Calculated properties

r2SCAN meta-GGA gives L12 ScPt3 in Pm-3m (remark: doubtful) an avg. Fermi velocity vF of 4.086 10⁵ m/s.

DFT (PBEsol) predicts that AgAl3 in Pm-3m (remark: doubtful) has an avg. Fermi velocity vF of 13.29 10⁵ m/s.

PW91 predicts that hcp zirconium (-1.2% uniaxial strain along [11-20]) (remark: doubtful) has an avg. Fermi velocity vF of 2.909 10⁵ m/s.

WC gives alpha-Ta2C in P-3m1 (remark: doubtful) an avg. Fermi velocity vF of 4.018 10⁵ m/s.

DFT-LDA gives trinickel silicide in Pm-3m an avg. Fermi velocity vF of 1.686 10⁵ m/s.

DFT (PBE) predicts that B2 CuPd has an avg. Fermi velocity vF of 3.892 10⁵ m/s.

r2SCAN meta-GGA gives B2 MgPd (-1% biaxial strain in the (001) plane) (remark: doubtful) an avg. Fermi velocity vF of 6.581 10⁵ m/s and an elastic strain energy of -1.830 meV per atom.

DFT (PBE) gives hexagonal close-packed magnesium metal (remark: doubtful) an avg. Fermi velocity vF of 9.482 10⁵ m/s.

PBEsol+D3(BJ) gives hexagonal close-packed zinc metal (+2.4% biaxial strain in the (0001) plane, other dimensions held) an avg. Fermi velocity vF of 12.71 10⁵ m/s, a Drude plasma energy ħω_p averaged over directions of 9.287 eV, a ħω_p,ab of 8.093 eV, a bare c-axis plasma frequency ωp,c of 11.30 eV, a direction-averaged resistivity scaling figure of merit (ρ0λ) of 8.542 10⁻¹⁶ Ω m² and a (ρλ)_ab of 10.29 10⁻¹⁶ Ω m². When unstrained Zn (P63/mmc) is measured, the plasma energy is 10.01 eV and the plasma energy is 10 eV.

DFT (PBEsol) gives hcp yttrium in P6_3/mmc an avg. Fermi velocity vF of 2.774 10⁵ m/s, a Drude plasma energy ħω_p averaged over directions of 4.183 eV, a ħω_p,ab of 3.513 eV, a bare c-axis plasma frequency ωp,c of 5.274 eV, a direction-averaged resistivity scaling figure of merit (ρ0λ) of 9.813 10⁻¹⁶ Ω m² and a (ρλ)_ab of 14.01 10⁻¹⁶ Ω m².

PW91 predicts that RhAl3 in Pm-3m (remark: doubtful) has an avg. Fermi velocity vF of 5.722 10⁵ m/s.

r2SCAN meta-GGA gives AlPt in Pm-3m (on the lattice of ScPt) (remark: doubtful) an avg. Fermi velocity vF of 10.46 10⁵ m/s.

r2SCAN meta-GGA gives nickeline (NiAs) in P63/mmc (remark: doubtful) an avg. Fermi velocity vF of 5.950 10⁵ m/s.

r2SCAN meta-GGA predicts that GaAu in P4/nmm (remark: doubtful) has an avg. Fermi velocity vF of 9.071 10⁵ m/s.

DFT (PBEsol) predicts that cubic zirconium trialuminide (remark: doubtful) has an avg. Fermi velocity vF of 7.168 10⁵ m/s.

vdW-DF-cx gives RuIr in P-6m2 (remark: doubtful) an avg. Fermi velocity vF of 5.482 10⁵ m/s.

DFT (PBEsol) gives D022 TaGa3 (remark: doubtful) an avg. Fermi velocity vF of 3.750 10⁵ m/s.

LDA+SOC predicts that Ni3Ge in Pm-3m (on the lattice of Ni3Sn) has an avg. Fermi velocity vF of 1.261 10⁵ m/s and a highest spin magnetic moment among all atomic sites of 0.000 Bohr magnetons.

r2SCAN meta-GGA predicts that Hf2CO in R3m (on the lattice of Hf2CN) (remark: doubtful) has an avg. Fermi velocity vF of 3.470 10⁵ m/s.

WC gives ZnIn2 in Fm-3m (on the lattice of AuIn2) (remark: doubtful) an avg. Fermi velocity vF of 13.74 10⁵ m/s.

LDA (VWN) predicts that CsIn in Fd-3m has an avg. Fermi velocity vF of 3.419 10⁵ m/s.

PBE+D3 gives Ag2CuSn in I-4m2 (remark: doubtful) an avg. Fermi velocity vF of 9.496 10⁵ m/s.

DFT-LDA gives AuCu3-type LaBi3 (remark: doubtful) an avg. Fermi velocity vF of 8.199 10⁵ m/s.

r2SCAN meta-GGA gives NaCl-type indium(III) phosphide (remark: doubtful) an avg. Fermi velocity vF of 7.052 10⁵ m/s.